Simulation summary

HSE06 gives zirconium incorporated on the vanadium sublattice in rhombohedral Ta₂V₃Mo intermetallic (R3̄m) (1 in 12) an energy of substitution of 1.96 eV.

HSEsol predicts that a neutral Cd vacancy (site 2 of 4) in Cd6SSe5 (Cmmm) (24-atom cell) has a density of states within about 0.4 eV of the Fermi energy of 0.464 states/eV per atom.

PBEsol predicts that Cd substituting for Y in AlB2-type YB2 (P6/mmm) (1 in 8) has an energy of substitution of 2.91 eV.

PBEsol gives the (100) surface of WCo2Ni (I-4m2) (5.3 Å film) a work function φ of 4.82 eV.

r²SCAN gives the (001) surface plane of orthorhombic LaSn intermetallic (Cmcm) (6.6 Å film) a work function φ of 3.03 eV.

HSE06 predicts that lead incorporated on the tin sublattice in tetragonal strontium tin oxide (Sr₂SnO₄) (P4₂/ncm) (1 in 4) has a lattice parameter a of 5.853 Å, a unit cell dimension c of 12.38 Å, an average distance from the impurity site to the 6 nearest atoms of 2.133 Å and a relative change in mean atomic volume of 2.121 %.

LDA predicts that the (110) surface plane of cubic HfPtCuIn intermetallic (F4̄3m) (4.6 Å film) has a work function φ of 4.38 eV.

SOGGA predicts that rhodium incorporated on the cadmium sublattice in chalcopyrite CdSnP₂ (I4̄2d) (1 in 8) (remark: doubtful: it includes the strain energy of another functional's geometry) has an energy of substitution of 0.20 eV.